{"formula": "antipolar orthorhombic Pbca ZrO2 with a lutetium cation fraction of 6.25% and a compensating oxygen-vacancy concentration of 1.56% of O sites", "case": "clamped to the polar phase's (111) plane at 0% biaxial strain, in its own lowest orientation, one quasi-random Zr30Lu2O63 cell", "xc": "r2SCAN+rVV10", "mean q_B(Lu) [e]": 2.20, "mean q_B(Zr) [e]": 2.69, "mean q_B(O) [e]": -1.35}
{"formula": "polar Pca2₁ phase of HfO2 with 6.25 cat.% Lu and compensating vacancies on 1.56% of O sites", "case": "(001) film at +2% biaxial strain, one quasi-random Hf30Lu2O63 cell", "xc": "r2SCAN+rVV10", "mean q_B(Lu) [e]": 2.21, "mean q_B(Hf) [e]": 2.73, "mean q_B(O) [e]": -1.37}